Calculated properties

| Formula | Case | Functional | Remark | Result |
|---|---|---|---|---|
| amorphous In-Ga mixed oxide with a molar In-to-Ga ratio of 3:1 | In atom (bonded to 5 O; 3.64 Å from the defect) at an O vacancy holding two H (charge +2; as one H on metal and a hydroxyl; the missing O was bonded to 2 In and 2 Ga; nearest metals Ga at 1.8 Å, In at 2.4 Å, Ga at 2.4 Å, In at 2.4 Å and Ga at 3.4 Å) | r²SCAN | such values missed their lab check, which had only other elements; a learned potential made the glass | quadrupole coupling C_Q of ¹¹⁵In 158 MHz; field-gradient asymmetry η 0.79 |
| amorphous In-Zn mixed oxide with a molar In-to-Zn ratio of 5:1 | In atom (bonded to 4 O at 2.03 to 2.16 Å), defect-free, quenched sample 4 | HSE06 on r2SCAN geometries | such values missed their lab check, which had only other elements; a learned potential made the glass | quadrupole coupling C_Q of ¹¹⁵In 282 MHz |
| amorphous In-Ga-Zn oxide (In:Ga:Zn = 3:1:1) | In atom (bonded to 6 O at 2.14 to 2.26 Å), defect-free, quenched sample 6 | HSE06 on r2SCAN geometries | such values missed their lab check, which had only other elements; a learned potential made the glass; the sign means little, as η is near 1 | quadrupole coupling C_Q of ¹¹⁵In -193 MHz |
| amorphous In-Zn mixed oxide with a molar In-to-Zn ratio of 1:1 | In atom (bonded to 6 O at 2.11 to 2.31 Å) (the lower in coupling of 2 such), defect-free, quenched sample 5 | r²SCAN | such values missed their lab check, which had only other elements; a learned potential made the glass; the sign means little, as η is near 1 | quadrupole coupling C_Q of ¹¹⁵In -99 MHz; field-gradient asymmetry η 0.94 |
| amorphous oxide with a metal composition of In:Ga:Zn = 1:4:1 | In atom (bonded to 6 O at 2.09 to 2.60 Å), defect-free, quenched sample 4 | r²SCAN | such values missed their lab check, which had only other elements; a learned potential made the glass | quadrupole coupling C_Q of ¹¹⁵In 241 MHz; field-gradient asymmetry η 0.44 |
| amorphous oxide with a metal composition of In:Ga:Zn = 4:1:1 | In atom (bonded to 5 O; to 6 O without the defect; 2.51 Å from the defect) at an O vacancy (charge +2; the missing O was bonded to 3 In and 2 Zn; nearest metals In at 2.3 Å, Zn at 2.5 Å, In at 2.5 Å, Zn at 2.5 Å and In at 2.6 Å) | r²SCAN | such values missed their lab check, which had only other elements; a learned potential made the glass; includes a lasting rearrangement of the glass | quadrupole coupling C_Q of ¹¹⁵In 185 MHz; field-gradient asymmetry η 0.75 |
| non-crystalline In2O3 | In atom (bonded to 6 O at 2.09 to 2.43 Å), defect-free, quenched sample 5 | r²SCAN | such values missed their lab check, which had only other elements; a learned potential made the glass | quadrupole coupling C_Q of ¹¹⁵In -208 MHz; field-gradient asymmetry η 0.42 |
| amorphous In-Ga-Zn oxide (In:Ga:Zn = 2:1:2) | In atom (bonded to 6 O at 2.13 to 2.37 Å), defect-free, quenched sample 7 | r²SCAN | such values missed their lab check, which had only other elements; a learned potential made the glass | quadrupole coupling C_Q of ¹¹⁵In 147 MHz; field-gradient asymmetry η 0.82 |
| amorphous In-Ga-Zn oxide (In:Ga:Zn = 3:2:1) | In atom (with a share of the trapped electrons; neighbours O at 2.11, 2.22 and 2.25 Å; nearest metal In at 2.92 Å; 2.64 Å from the defect) at interstitial H (charge -1; as a hydroxyl; nearest metals Ga at 2.3 Å, Ga at 2.5 Å, In at 2.6 Å, In at 3.1 Å and In at 3.2 Å) | r²SCAN | such values missed their lab check, which had only other elements; a learned potential made the glass; metals trap two of the electrons, and in HSE06 such forms are almost never as stable as charge +1; includes a lasting rearrangement of the glass | quadrupole coupling C_Q of ¹¹⁵In -338 MHz; field-gradient asymmetry η 0.32 |
| amorphous In-Ga-Zn oxide (In:Ga:Zn = 2:3:1) | In atom (bonded to 6 O at 2.14 to 2.23 Å), defect-free, quenched sample 6 | r²SCAN | such values missed their lab check, which had only other elements; a learned potential made the glass | quadrupole coupling C_Q of ¹¹⁵In -156 MHz; field-gradient asymmetry η 0.38 |
| amorphous In-Ga mixed oxide with a molar In-to-Ga ratio of 2:1 | In atom (with a share of the trapped electrons; neighbours O at 2.24, 2.24, 2.27, 2.35 and 2.36 Å; nearest metal In at 2.97 Å; 2.15 Å from the defect) at an O vacancy (charge 0; the missing O was bonded to 4 In; nearest metals In at 1.6 Å, In at 2.2 Å, In at 2.2 Å, In at 2.6 Å and In at 3.6 Å) | LAK on r2SCAN geometries | such values missed their lab check, which had only other elements; a learned potential made the glass; the sign means little, as η is near 1 | quadrupole coupling C_Q of ¹¹⁵In -31 MHz; field-gradient asymmetry η 0.77 |
| amorphous oxide with a metal composition of In:Ga:Zn = 1:1:2 | In atom (with a share of the trapped electrons; neighbours O at 2.11, 2.14, 2.29 and 2.30 Å; nearest metal Ga at 2.67 Å; 1.62 Å from the defect) at an O vacancy (charge 0; the missing O was bonded to 1 In, 1 Ga and 2 Zn; nearest metals Ga at 1.6 Å, In at 1.6 Å, Zn at 2.7 Å, Zn at 2.9 Å and Ga at 3.1 Å) | r²SCAN | such values missed their lab check, which had only other elements; a learned potential made the glass | quadrupole coupling C_Q of ¹¹⁵In 183 MHz; field-gradient asymmetry η 0.50 |
| amorphous oxide with a metal composition of In:Ga:Zn = 10:1:1 | In atom (bonded to 6 O at 2.11 to 2.33 Å), defect-free, quenched sample 7 | HSE06 on r2SCAN geometries | such values missed their lab check, which had only other elements; a learned potential made the glass | quadrupole coupling C_Q of ¹¹⁵In 60 MHz |
| amorphous In-Zn mixed oxide with a molar In-to-Zn ratio of 2:1 | In atom (bonded to 5 O and 1 H; to 6 O without the defect; 1.91 Å from the defect) at an O vacancy holding one H (charge -1; as H on metal; the missing O was bonded to 3 In; nearest metals In at 1.8 Å, In at 2.0 Å, In at 3.0 Å, In at 3.5 Å and Zn at 3.5 Å) | HSE06 on r2SCAN geometries | such values missed their lab check, which had only other elements; a learned potential made the glass; it may ionize in a larger cell; metals trap two of the electrons, and in HSE06 such forms are almost never as stable as charge +1; includes a lasting rearrangement of the glass | quadrupole coupling C_Q of ¹¹⁵In -154 MHz |
| amorphous In-Zn mixed oxide with a molar In-to-Zn ratio of 1:2 | In atom (bonded to 6 O at 2.09 to 2.30 Å), defect-free, quenched sample 4 | HSE06 on r2SCAN geometries | such values missed their lab check, which had only other elements; a learned potential made the glass | quadrupole coupling C_Q of ¹¹⁵In -162 MHz |
| amorphous oxide with a metal composition of In:Ga:Zn = 3:1:2 | In atom (bonded to 5 O; 2.81 Å from the defect) at interstitial H (charge -1; as a hydroxyl; nearest metals Zn at 2.6 Å, In at 2.8 Å, Ga at 2.8 Å, In at 2.8 Å and Zn at 2.9 Å) | LAK on r2SCAN geometries | such values missed their lab check, which had only other elements; a learned potential made the glass; it may ionize in a larger cell; metals trap two of the electrons, and in HSE06 such forms are almost never as stable as charge +1 | quadrupole coupling C_Q of ¹¹⁵In 126 MHz |